Calculated properties

Crystal & System & Functional & R_Ru–C (reacting bond in reactant 1) [Å] & Mayer's bond order for the reacting ruthenium-carbon bond in the first-listed reactant & q(Ru) (Hirshfeld, reactant 1) [e] & Internuclear distance of the reacting H–N bond in the second reactant [Å] & Second-reactant Mayer bond order for the H–N bond that undergoes reaction \\
\hline
gas-phase reaction Ru(C2H5)Cp(CO)2 + Si(NH2)(OSiH3)3 → Ru(NHSi(OSiH3)3)Cp(CO)2 + C2H6 & second reactant: a molecular model of an amino group on oxide; surface modeled: silicon oxynitride & ωB97X-D3(BJ) & 2.13 & 0.91 & 0.33 & 1.01 & 0.93 \\